DFT results

When BCl₂KO₃Zn₂ (#155) is calculated with r2SCAN, the largest linear electro-optic coefficient is 0.54 pm/V, the maximum electro-optic figure of merit n³r is 2.03 pm/V and the highest n³r normalized by the relative permittivity in the field direction is 0.44 pm/V.
When InPSeS3 (P1) is calculated with r2SCAN and r2SCAN+rVV10, the largest linear electro-optic coefficient is 8.79 pm/V, the maximum electro-optic figure of merit n³r is 124 pm/V and the highest n³r normalized by the relative permittivity in the field direction is 13.9 pm/V.
When F₇LaSr₂ (#156) is calculated with r2SCAN, the largest linear electro-optic coefficient is 1.44 pm/V, the maximum electro-optic figure of merit n³r is 5.51 pm/V and the highest n³r normalized by the relative permittivity in the field direction is 0.48 pm/V.
We ran r2SCAN on GaAlP2 (R3m) and found that its largest linear electro-optic coefficient is 1.37 pm/V, its maximum electro-optic figure of merit n³r is 33.0 pm/V and its highest n³r normalized by the relative permittivity in the field direction is 3.15 pm/V.
We ran r2SCAN on S₄SeZn₅ (#119) and found that its largest linear electro-optic coefficient is 2.20 pm/V, its maximum electro-optic figure of merit n³r is 29.3 pm/V and its highest n³r normalized by the relative permittivity in the field direction is 3.36 pm/V.
We ran r2SCAN on AgBSe₂ (#122) and found that its largest linear electro-optic coefficient is 2.85 pm/V, its maximum electro-optic figure of merit n³r is 64.2 pm/V and its highest n³r normalized by the relative permittivity in the field direction is 6.07 pm/V.
When MgP₂ (#96) is calculated with r2SCAN, the largest linear electro-optic coefficient is 0.06 pm/V, the maximum electro-optic figure of merit n³r is 1.10 pm/V and the highest n³r normalized by the relative permittivity in the field direction is 0.12 pm/V.
We ran r2SCAN on F₂La₂SSe (#99) and found that its largest linear electro-optic coefficient is 0.90 pm/V, its maximum electro-optic figure of merit n³r is 13.0 pm/V and its highest n³r normalized by the relative permittivity in the field direction is 0.76 pm/V.